r2SCAN gives LaAu2ZnSb [P4/nmm] a density of 10.55 g/cm³, a mean distance to the nearest neighbour of 2.807 Å, a lattice constant a of 4.521 Å, a lattice constant c of 11.09 Å and a mean distance from the Sb site to its 5 nearest neighbours of 2.774 Å.
PBEsol gives Hf4WIn3 [No. 123] a formation energy of -0.1 eV per atom.
HSE06 gives LuCo2Ga2 [I4/mmm] a density of states within about 0.2 eV of the Fermi level of 0.369 states/eV per atom.
PBEsol predicts that Cu3SbS4 [Amm2] (Ima2 order) (remark: doubtful: a label or description may not fit the structure that was computed) has a calculated band gap of 0.0 eV. In experiments on Cu3SbS4 (famatinite, I-42m), the band gap is 0.74 eV (298 K).
r2SCAN+D3(BJ) gives C4H10NO5Re [Pca21] (at 1 GPa) a calculated smallest direct gap of 4.157 eV.
MACE-MPA-0 (machine-learned potential) predicts that A15 Mo3Ge (at 4.5 GPa) has a volume of 15 Å³ per atom.
PBEsol predicts that InGa2NAs2 [No. 44] has a volume of 20 Å³ per atom.
SevenNet-l3i5 (machine-learned potential) gives Y2STeH2 [P-3m1] a lowest optical phonon at the zone centre (negative if imaginary) of 97.08 cm⁻¹.
PBEsol gives CuHgTlTe3 [No. 8] (remark: without LO-TO splitting) a highest zone-center phonon of 180 cm⁻¹.
BEEF-vdW gives Sc3Hf2ZrRu3Ir3 [No. 44] (-1.5% biaxial strain in the (010) plane) a density of states within about 0.4 eV of the Fermi level of 0.336 states/eV per atom.
LDA gives CdS [No. 186] an electron effective mass of 0.10 electron masses. Measurements on CdS (phase not stated) find an electron mass of 0.21 m_e (averaged effective mass).
MACE-MPA-0 (machine-learned potential) predicts that PbMgSn2S4 [Cmmm] has a shear modulus (Hill average) of 22.72 GPa, a Young's modulus (Hill average) of 60.19 GPa, a Poisson's ratio (Hill average) of 0.324, a longitudinal speed of sound in a polycrystal of 4.082 km/s, a transverse speed of sound in a polycrystal of 2.082 km/s and an elastic Debye temperature of 242.0 K.